Calculated properties

compound  space group  system  functional  result
CaRhIrGa₂  I4̄m2  -  r2SCAN  elastic constant C11 177 GPa; elastic constant C12 73.1 GPa; elastic constant C13 82.6 GPa; elastic constant C33 150 GPa; elastic constant C44 36.9 GPa; elastic constant C66 64.2 GPa
Ca₂AuP  P2₁/m  -  r2SCAN  electron effective mass me* at 4° from the (001) normal 0.14 m_e; effective mass of electrons at an angle of 4° to the crystallographic a axis 0.88 m_e; me*[010] 1.1 m_e
Li₄ScOsO₆  C2  -  r2SCAN  elastic shear modulus 61.1 GPa; elastic modulus (E) 152 GPa; transverse contraction ratio 0.25; calculated density 5.29 g/cm3; bulk modulus B 99.7 GPa; universal anisotropy index A^U 1.3
AuHfF₆  I4/mmm  -  HSE06  theoretical smallest direct gap 2.53 eV; theoretical band gap in the presence of spin-orbit coupling 2.16 eV
Ga₄Sn  I4/mmm  -  r2SCAN  Vzz(Sn) -2.08 ×10²¹ V/m²; asymmetry parameter η of the Sn EFG tensor 0.00
RbCoMnCl₆  P1  -  r2SCAN+U+rVV10  hole mass along an axis tilted 4° from [11̄0] 3.1 m_e
CuPaSe3  Cmcm  -  HSE06  theoretical band gap 0.57 eV
Ca₅Ga₂Si  I4/mcm  -  r2SCAN  ρλ figure of merit along the worst transport axis 44.2 ×10⁻¹⁶ Ω m²; current spin polarization -3 %
AcCoIrO6  P312  -  r2SCAN+U shifted to the HSE06 gap  static index of refraction (electronic only) 2.58; electronic dielectric constant 6.64; n(589 nm) 3.38; long-wavelength Δn 0.069; birefringence (λ = 589 nm) 0.372; threshold energy for direct absorption of 1 per micrometer 1.89 eV
Cs₆Au₂ICl₂  C2/m  -  r2SCAN+rVV10  nearest-neighbour bond length d(Cs–Cl) 3.46 Å; nearest-neighbour bond length d(Cs–Au) 3.55 Å; nearest-neighbour bond length d(Cs–I) 3.74 Å
LaY₂Ni₂  C2/c  -  r2SCAN  ΔHf -0.24 eV per atom
SrRhSn  P4/nmm  119Sn Mössbauer spectrum  r2SCAN+rVV10  tin isomer shift referenced to SnO₂ or CaSnO₃ 1.77 mm/s; ΔEQ(Sn) 0.21 mm/s; Vzz(Sn) -2.51 ×10²¹ V/m²; asymmetry parameter η of the Sn EFG tensor 0.00
Mg₂IrSn₂  C2/m  -  r2SCAN  unscreened free-electron (Drude) plasma energy 4.61 eV; lowest principal unscreened plasma frequency 3.46 eV; lowest plasmon energy 14.63 eV; plasmonic figure of merit −ε′/ε″ at 633 nm 0.11; solar absorptance αs (opaque) 40 %; VLT (10 nm film) 34 %
potassium pentafluoroantimonate(III)  Cmcm  121Sb Mössbauer effect  r2SCAN  δ(Sb) relative to InSb -4.68 mm/s; Sb Mössbauer quadrupole coupling constant e²qQ 13.81 mm/s; Vzz(Sb) -31.5 ×10²¹ V/m²; asymmetry parameter η of the Sb EFG tensor 0.08
CePt₂B  P6₂22  -  r2SCAN  colour parameter L* 73; a* value 2; yellowness (b*) 2; chroma (C*ab) 3
DyPt₄In  F4̄3m  -  r2SCAN  Im ε_inter at ħω = 3 eV 14; Im ε_inter at ħω = 5 eV 7.3